First-principles data

According to r²SCAN+rVV10//rev-vdW-DF2, AlH3(N(CH3)3) adsorbed on Al/Rh-terminated RhAl(110) precovered with 5.9 Cl per nm² (A = 1.01 nm²) (remark: the same calculation in rev-vdW-DF2 missed its lab check on clean surfaces; the layer rearranges into a higher form than its reference, and a lower one may exist) has an adsorbate binding energy (negative = attractive) of -3.19 eV.